Computed values

Mg2BeCd3Te6 in P3m1 | DFT (r2SCAN) | electron effective mass 0.15 electron masses
Cl1 Pr1 Se1 in P4/nmm | hybrid DFT (HSE06) | magnetic moment 0.67 μB per atom
Sn2Te3 in R-3m, +3% biaxial strain in the (0001) plane, other dimensions held | DFT (LDA) | density of states within about 0.2 eV of the Fermi level 0.402 states/eV per atom | energy relative to the unstrained cell 14.53 meV/atom | mean in-plane stress, positive in tension 2.279 GPa
Al1 Co1 Ru1 Zr1 in F-43m | PET-OMat-S (machine-learned potential) | formation energy -0.62 eV per atom
La2 O2 Y1 in I4/mmm | PET-OMat-S (machine-learned potential) | bulk modulus 32 GPa
Fr2PdF6 in Fm-3m | mBJ (remark: doubtful) | hole mass (harmonic mean over directions) 7.779 m_e
Cl6 Co1 Ni1 in R-3m | r²SCAN+rVV10 | magnetic moment 0.12 μB per atom
pyrite-type PbO2 in Pa-3, -0.5% biaxial strain in the (001) plane | MACE-MPA-0 (machine-learned potential) | energy relative to the unstrained cell 0.461 meV/atom | mean in-plane stress, positive in tension -1.091 GPa